[transition-state theory on optB88-vdW//r2SCAN+rVV10] hydroxylated monoclinic HfO2(-111) slab with a terminal OH density of 2.3 nm⁻² and a bridging OH density of 2.3 nm⁻², reaction RuCp2 → Ru(C5H5)* + C5H5* (RuCp2 = bis(cyclopentadienyl)ruthenium), 1.31 nm² supercell, gas pressure 10 Pa (remark: r2SCAN+rVV10 missed its lab check on sticking probabilities; the adsorbed and transition states count from slightly different forms of the surface; the product can fall back, so it assumes a further step that takes 1 s; with estimated vibrations): log10(net TOF / s⁻¹) at 150 °C, without competing reactions = -20.6, log10(net TOF / s⁻¹) at 250 °C, without competing reactions = -19.2, log10(net TOF / s⁻¹) at 350 °C, without competing reactions = -18.2, log10(net TOF / s⁻¹) at 450 °C, without competing reactions = -17.4
[transition-state theory on rev-vdW-DF2//r2SCAN+rVV10] TiN(111) with NH adsorbed at full coverage in the would-be N positions of the next layer, tricarbonyl(2,3-dimethylbutadiene)ruthenium adsorbed, 0.93 nm² supercell, gas pressure 10 Pa (remark: not checked against measurements): base-10 logarithm of the equilibrium fractional coverage of the intact adsorbate at 250 °C, without reactions = -9.7